Compound & Case & Theory & Remark & Result \\
\hline
the reaction Al(N(CH3)2)2Cl* → Al(N(CH3)2)Cl* + N(CH3)2* on Al-terminated D023-ZrAl3(110) & - & harmonic transition-state theory on RPBE//rev-vdW-DF2 & - & decadic logarithm of the forward rate coefficient in s⁻¹ at 200 °C 6.9; decadic logarithm of the forward rate coefficient in s⁻¹ at 300 °C 8.1; decadic logarithm of the forward rate coefficient in s⁻¹ at 400 °C 8.8; log10(k$_{rev}$/s⁻¹) at 300 °C, per site at unit coverages 3.0; log10 of the reactive sticking coefficient at 300 °C -0.1 \\
gaseous Cr(C6H6)(CO)3 & name: (benzene)tricarbonylchromium & binary-encounter-Bethe (BEB) theory on Hartree-Fock orbitals with an ωB97M-V threshold & not checked against measurements; its ionization threshold is unsure & 50 eV total electron ionisation (EI) cross-section 20.9 Å²; 70 eV total electron ionisation (EI) cross-section 23.1 Å²; 100 eV total electron ionisation (EI) cross-section 23.3 Å²; 200 eV total electron ionisation (EI) cross-section 19.6 Å²; 500 eV total electron ionisation (EI) cross-section 12.1 Å²; 1000 eV total electron ionisation (EI) cross-section 7.46 Å² \\
monoclinic ZrO$_{2}$ & oxygen-site chlorine (Cl$_{\mathrm{O}}$), on the O site with 3 Zr neighbours at a mean 2.09 Å, net spin 0 μB at charge +1 and 1 μB at charge 0 & DD-r2SCAN & - & mass-weighted lattice relaxation ΔQ between the +1 and 0 charge states 1.81 amu^½ Å; max. atomic displacement, +1/0 0.18 Å \\
ZnO & zinc-site sodium neighboring zinc-site copper (Na$_{\mathrm{Zn}}$–Cu$_{\mathrm{Zn}}$), charge 0, spin 1, about Cs symmetry, nucleus: Cu with 4 O at 1.84 to 1.93 Å, part of the defect and with the most spin & PBEsol on HSE06 geometries & - & spin-up minus spin-down electron count in the atom's Voronoi cell 0.790 electrons \\
amorphous In-Ga-O with In:Ga = 1:2 & Ga atom (bonded to 5 O at 1.82 to 2.25 Å), defect-free, quenched sample 8 & r2SCAN meta-GGA & such values missed their lab check; a learned potential made the glass & ⁷¹Ga C_Q 22.7 MHz; asymmetry parameter η of the electric field gradient tensor 0.55 \\
Mg-substituted m-phase Hf$_{0.5}$Zr$_{0.5}$O$_{2}$ (P21/c) with a Mg cation fraction of 6.25% and a compensating O-vacancy fraction of 3.12% & clamped to the polar phase's (111) plane at 0% biaxial strain, in its own lowest orientation, one quasi-random Hf15Zr15Mg2O62 cell & HSE06 on r2SCAN+rVV10 geometries & not checked against measurements; the monoclinic phase is strongly distorted & ΔE relative to the polar Pca2_1 film 15.0 meV per formula unit \\
C_O with added H near the a-HfO$_{2}$/a-In$_{3}$GaZn$_{2}$O$_{8}$ interface & 0.5 Å into the amorphous In3GaZn2O8 from interface 1 & HISS & one site in one model; the defect moves or rebonds away from this site; the passivant doesn't stay bonded at the defect; not checked against measurements & E$_{reaction}$ (passivation, H$_{2}$ reservoir) at E$_{F}$ = E$_{midgap}$ of amorphous In$_{3}$GaZn$_{2}$O$_{8}$, negative for exothermic -1.43 eV \\
N dangling bond (backed by two Si) near the interface of Si$_{3}$N$_{4}$ on the polar faces of GaN & 5.4 Å into the amorphous Si3N4 from interface 1, the Ga face, (0001), of GaN against Si3N4 & HSE06 hybrid DFT & one site in one model; this method missed its lab check & +1/0 CTL relative to the GaN VBM 1.60 eV; 0/-1 CTL relative to the GaN VBM 1.80 eV \\